Computed values

DFT (r2SCAN) gives CuZr (P4/nmm, #129) a shear modulus of elasticity of 49 GPa and a Young's modulus of elasticity of 129 GPa. As measured, CuZr (amorphous) has a shear modulus of 31.3 GPa and a Young's modulus of 85 GPa (melt-spun metallic glass ribbon).